Computed values

crystal, case, method, remark, "O 1s core-level binding energy (CLBE, from the surface's pre-adsorption vacuum level, aligned to one measured peak) [eV]", O 1s binding energy shift relative to the substrate peak [eV]
amorphous SiO2 with a surface OH density of 4.1 nm⁻², "surface O atom (bonded to 2 Si, and to Al of the adsorbate; 1.0 Å below the adsorbate-free surface's top heavy atom) beside reacted AlHMe2 (split into C2H6Al (on O) and H (on Si)), coverage 0.69 per nm²", HSE06 ΔSCF on r²SCAN+rVV10 geometries, "its lab check passed, but had no case like this; one small patch, and a learned potential made the glass; the surface is metastable, as it has a lower form; other products may be lower", 539.19, 1.02
bare α-Al2O3(0001), "O atom (bonded to C and Al, and to Al of the surface) of intact adsorbed AlMe2(OiPr), coverage 0.73 per nm²", PBEsol ΔSCF on r²SCAN+rVV10 geometries, "its lab check passed, but had no case like this; at best metastable, as a reacted form is lower", 537.52, 2.05